At the N12 level, Ge2Se5Sn4Te (P3m1, trigonal) (-0.5% biaxial strain in the (11-20) plane) shows a minimum optical phonon frequency ω_min at the Γ point (imaginary modes negative) of 28.23 cm⁻¹.

According to DFT-r2SCAN, Cd4CsP3 (P4/mmm, tetragonal) has a minimum optical phonon frequency ω_min at the Γ point (imaginary modes negative) of 40.58 cm⁻¹, an average κ_L at 300 K of 1.213 W/m·K, a lattice thermal conductivity perpendicular to the c axis at 300 K of 1.572 W/m·K, a κ_L,c(300 K) of 0.496 W/m·K and a mean phonon thermal conductivity κ_ph at 300 K, excluding phonon-isotope scattering of 1.218 W/m·K.